{"formula": "beta-yttrium disilicate", "case": "substitutional Li on the Si site, 1/6 substitution", "xc": "BLYP", "M_tot per cell [μB]": 3, "largest on-site spin moment [μB]": 0.626}